DFT results

Cd3Pt6CoNi2 in C2/m by DFT (PBEsol) => formation energy -0.09 eV atom⁻¹